| Formula | Case | Theory | Remark | Result |
|---|---|---|---|---|
| bond-breaking step Ru(CH2CHCHCH2)(CO)3* → Ru(CH2CHCHCH)(CO)3* + H* on hydrogen-precovered ruthenium (0001), 10.1 H nm⁻² | supercell area of 1.59 nm² | rev-vdW-DF2 | the search may have missed a lower arrangement of the layer | stretched C-H bond length in the TS geometry (bond breaking) 1.73 Å; magnitude of the imaginary frequency at the transition state in the rigid-slab approximation 506 1/cm; transition-state net Bader charge of the adsorbate -1.06 e; zero-point energy correction to the forward activation energy -0.16 eV |
| reaction Ni(dmap)2* → Ni(CH3N(CH3)CH2C(CH3)O)(dmap)* + H* on Al/Ni-terminated NiAl(110) precovered with 11.0 H per nm² | 1.64 nm² cell, dmap: 1-dimethylamino-2-propoxide | rev-vdW-DF2 | the saddle has no imaginary mode on a rigid slab | stretched C-H bond length in the TS geometry (bond breaking) 2.23 Å; transition-state net Bader charge of the adsorbate -1.20 e; zero-point energy correction to the forward activation energy -0.14 eV |
| CH3CHC* → CH2CHC* + H* on Pt(111) | - | rev-vdW-DF2 | - | stretched C-H bond length in the TS geometry (bond breaking) 1.67 Å; magnitude of the imaginary frequency at the transition state in the rigid-slab approximation 653 1/cm; transition-state net Bader charge of the adsorbate 0.00 e; zero-point energy correction to the forward activation energy -0.17 eV |
| the reaction Cu(hfac)(cod)* → Cu(cyclo[CH2CH2CHCHCH2CHCHCH])(hfac)* + H* on Al-terminated θ-CuAl2(001) precovered with 21.9 Cu per nm² | 1.83 nm² cell, cod: 1,5-cyclooctadiene, hfac: hexafluoroacetylacetonate | rev-vdW-DF2 | the barrier may be far too high, as the path may not begin at the reactant's lowest pose; counts from the reactant's rearranged layer; the top may be too high, as its layer is in a higher form than the reactant's; the layer is metastable | stretched C-H bond length in the TS geometry (bond breaking) 1.66 Å; magnitude of the imaginary frequency at the transition state in the rigid-slab approximation 820 1/cm; transition-state net Bader charge of the adsorbate -0.75 e; zero-point energy correction to the forward activation energy -0.18 eV |
| the reaction CH3CH2I* → CH2CH2I* + H* on Rh(111) precovered with 9.9 CO per nm² | 1.01 nm² cell | rev-vdW-DF2 | - | stretched C-H bond length in the TS geometry (bond breaking) 1.71 Å; magnitude of the imaginary frequency at the transition state in the rigid-slab approximation 573 1/cm; transition-state net Bader charge of the adsorbate 0.46 e; zero-point energy correction to the forward activation energy -0.13 eV |
| reaction cyclo[CH2CH2CH2CH2CH2CH2CHCH]* → cyclo[CH2CH2CH2CHCH2CH2CHCH]* + H* on Al/Cu-terminated η2-CuAl(001) (axes b < c < a) | - | rev-vdW-DF2 | - | stretched C-H bond length in the TS geometry (bond breaking) 1.72 Å; magnitude of the imaginary frequency at the transition state in the rigid-slab approximation 1080 1/cm; transition-state net Bader charge of the adsorbate -0.65 e; zero-point energy correction to the forward activation energy -0.17 eV |
| EtCpH-forming step cyclo[C(CH2CH3)CH2CH2CHCH]* → EtCpH* + H* on Ir (100) | EtCpH: 1-ethylcyclopentadiene | rev-vdW-DF2 | - | stretched C-H bond length in the TS geometry (bond breaking) 1.41 Å; magnitude of the imaginary frequency at the transition state in the rigid-slab approximation 651 1/cm; transition-state net Bader charge of the adsorbate -0.11 e; zero-point energy correction to the forward activation energy -0.10 eV |
| reaction Pt(CH2CHCH2)2* → Pt(CH2CHCH2)(CH2CHCH)* + H* on Si-terminated PtSi(011) (axes b < a < c) precovered with 3.8 CH3 per nm² | supercell area of 1.58 nm² | rev-vdW-DF2 | the barrier may be too high, as the path starts above the reactants' lowest state; the layer rearranges into a higher form than its reference, and a lower one may exist; the barrier may be too low, as DFT didn't follow the whole path | stretched C-H bond length in the TS geometry (bond breaking) 1.65 Å; magnitude of the imaginary frequency at the transition state in the rigid-slab approximation 524 1/cm; transition-state net Bader charge of the adsorbate -1.52 e; zero-point energy correction to the forward activation energy -0.16 eV |